{"compound": "uncovered (110) face of molybdenum", "system": "surface Mo atom (bonded to 10 Mo, and to 2 Cl and W of the adsorbate; 0.3 Å above the adsorbate-free surface's top heavy atom; one of 2 alike) beside reacted WCl5 (split into ClW (on Mo) and 4 × Cl (on Mo)), coverage 0.89 per nm²", "method": "PBEsol ΔSCF on r2SCAN+rVV10 geometries", "remark": "its lab check passed, but had no case like this; other products may be lower", "Mo 3d5/2 binding energy (referenced to the Fermi level, calibrated to one measured line) [eV]": 227.89, "Mo 3d5/2 binding energy shift relative to the substrate peak [eV]": -0.01}
{"compound": "amorphous Al2O3 between Mo(110) electrodes", "system": "mean line of the regular Mo atoms inside the electrode in a stack", "method": "r2SCAN ΔSCF", "remark": "one small model of the interface; the stack has a lower, rebuilt form", "Mo 3d5/2 binding energy relative to the Fermi level, calibrated to one measured line [eV]": 228.08}
{"compound": "uncovered (0001) face of cobalt", "system": "Mo atom (in Cl4Mo; bonded to 4 Cl, and to 5 Co of the surface) of reacted MoCl5 (split into Cl4Mo (on Co) and Cl (on Co)), coverage 1.19 per nm²", "method": "r2SCAN ΔSCF on r2SCAN+rVV10 geometries", "remark": "its lab check passed, but had no case like this; its calibration, in a metal, may not carry over; other products may be lower; about the mean of a spin-split line; less sure for a transition metal in a compound", "Mo 3d5/2 binding energy (referenced to the Fermi level, calibrated to one measured line) [eV]": 227.91}
{"compound": "AlN(10-10), with one NH2 on each top Al and one H on each top N", "system": "Mo atom (in ClMoO2; bonded to 2 O and Cl, and to 2 N of the surface) of the adsorbed product of the step N-H* + MoO2Cl2 → N-MoO2Cl* + HCl, coverage 1.08 per nm²", "method": "PBEsol ΔSCF on r2SCAN+rVV10 geometries", "remark": "its lab check passed, but had no case like this; its calibration, in a metal, may not carry over; the product may have lower forms; less sure, as electrons probably drifted into a level that the hole pulls down; functionals disagree widely; less sure for a transition metal in a compound", "Mo 3d5/2 BE (vs. E_vac of the adsorbate-free surface, one-point calibration to experiment) [eV]": 235.27}
{"compound": "clean amorphous InGaZnO₄ surface", "system": "Mo atom (bonded to 6 C) of intact adsorbed Mo(CO)6, coverage 0.86 per nm²", "method": "HSE06 ΔSCF on r2SCAN+rVV10 geometries", "remark": "its lab check passed, but had no case like this; one small patch, and a learned potential made the glass; its calibration, in a metal, may not carry over; less sure for a transition metal in a compound", "Mo 3d5/2 BE (vs. E_vac of the adsorbate-free surface, one-point calibration to experiment) [eV]": 234.74}
{"compound": "α-cristobalite SiO₂(101) with 4.9 Q³ silanols/nm²", "system": "Mo atom (in Cl3H2MoN; bonded to N and 3 Cl, and to O of the surface) of the adsorbed product of the step O-MoCl4* + NH3 → O-MoCl3(NH2)* + HCl (earlier: MoCl5 binds at O-H and loses Cl as HCl), coverage 0.61 per nm²", "method": "PBEsol ΔSCF on r2SCAN+rVV10 geometries", "remark": "its lab check passed, but had no case like this; its calibration, in a metal, may not carry over; the product may have lower forms; about the mean of a spin-split line; functionals disagree widely; less sure for a transition metal in a compound", "Mo 3d5/2 BE (vs. E_vac of the adsorbate-free surface, one-point calibration to experiment) [eV]": 237.61}
{"compound": "clean RuAl(110)", "system": "Mo atom (bonded to 5 Cl, and to Al of the surface) of intact adsorbed MoCl5, coverage 1.00 per nm²", "method": "r2SCAN ΔSCF on r2SCAN+rVV10 geometries", "remark": "its lab check passed, but had no case like this; its calibration, in a metal, may not carry over; at best metastable, as a reacted form is lower; about the mean of a spin-split line; may include a change of magnetic state; less sure for a transition metal in a compound", "Mo 3d5/2 binding energy (referenced to the Fermi level, calibrated to one measured line) [eV]": 228.53}